Compound	Symmetry	Case	Functional	Remark	Result
Sn$_{4}$As$_{3}$	R$\bar{3}$m, no. 166	$\mathrm{V_{As}}^{0}$ defect (site 1 of 2), 28-atom simulation cell, Sn-rich chemical potentials	LAK	doubtful: it includes the strain energy of another functional's geometry	formation energy 1.17 eV
CdP$_{2}$ (cadmium diphosphide)	Pna2$_{1}$, no. 33	(010) surface, thickness t = 5.5 Å	DFT (r2SCAN)	-	electron affinity 3.41 eV
ordered Mg$_{0.5}$Zn$_{0.5}$F$_{2}$	Cmmm, no. 65	$\mathrm{V_{F}}^{0}$ defect (next to 2 Mg and 1 Zn), in-plane biaxial strain of -2%, (001)-oriented ({001} in the tetragonal setting), supercell size 24 atoms	DFT-PBE	-	mean outward NN displacement Δr around the defect -0.064 Å; maximum host-atom displacement 0.459 Å
WTaS$_{2}$Se$_{2}$	P3m1, no. 156	vanadium dopant on a tantalum site, substituted fraction x = 1/4	PBE+D3(BJ)	-	cell parameter a 3.274 Å; unit cell dimension c 12.32 Å; mean distance between the dopant and its 6 nearest neighbours 2.453 Å; lattice volume change on a per-atom basis -1.219 %